Crystal, Symmetry, Case, Functional, Remark, Result
Si (silicon), "Fd-3m, No. 227", "cleavage along a (111) plane decorated with Li interstitials, Li areal density 1.95 nm⁻², i.e. 1 per 4 in-plane primitive cells, uncharged cell, interlayer spacing 2.36 Å at the cut", PBEsol on rescaled r²SCAN geometries, "not checked against measurements; may depend on the slab's thickness; less certain, as the guest may lift the face's reconstruction", "relaxed ΔW_sep per Li atom (bulk-to-surface E_seg, negative if embrittling) -0.84 eV; relative change in relaxed cleavage energy compared with the pristine crystal -9.3 %; Griffith work of fracture after relaxation (both fracture surfaces together) 2.57 J m⁻²"
Rh (rhodium metal), "Fm-3m, No. 225", "cleavage fracture on a (111) plane decorated with Li_Rh substitutional defects, Li areal density 4.0 nm⁻², i.e. 1 per 4 in-plane primitive cells, uncharged cell, interlayer spacing 2.19 Å at the cut", RPBE on rescaled r²SCAN geometries, the same calculation in r2SCAN missed its lab check; may be of another magnetic state, "relaxed ΔW_sep per Li atom (bulk-to-surface E_seg, negative if embrittling) -0.31 eV; relative change in relaxed cleavage energy compared with the pristine crystal -5.3 %"
Ru, P63/mmc, "cleavage through a sheet of Li on Ru sites in the (0001) plane, 3.95 Li per nm² or 1 per 4 primitive cells of the plane, neutral cell, cut between atomic planes 2.13 Å apart", PBEsol on rescaled r²SCAN geometries, the same calculation in r2SCAN missed its lab check, "relaxed ΔW_sep per Li atom (bulk-to-surface E_seg, negative if embrittling) -1.37 eV; relative change in relaxed cleavage energy compared with the pristine crystal -14.3 %"
Co, P63/mmc, "cleavage through a sheet of Li on Co sites in the (0001) plane, 4.78 Li per nm² or 1 per 4 primitive cells of the plane, neutral cell, cut between atomic planes 1.98 Å apart", RPBE on rescaled PBEsol geometries, the same calculation in PBEsol missed its lab check, "relaxed ΔW_sep per Li atom (bulk-to-surface E_seg, negative if embrittling) -0.73 eV; relative change in relaxed cleavage energy compared with the pristine crystal -14.0 %"
AlN (aluminum nitride), "P6_3mc, No. 186", "cleavage along a (10-10) plane decorated with Li interstitials, wurtzite, 1.62 Li atoms/nm² (1 per 4 primitive surface cells), charge-neutral supercell, cleaved across an interlayer spacing of 1.79 Å, both faces terminated by Al and N", PBEsol on rescaled r²SCAN geometries, not checked against measurements; may depend on the slab's thickness, "relaxed ΔW_sep per Li atom (bulk-to-surface E_seg, negative if embrittling) -4.13 eV; relative change in relaxed cleavage energy compared with the pristine crystal -22.7 %; Griffith work of fracture after relaxation (both fracture surfaces together) 3.62 J m⁻²"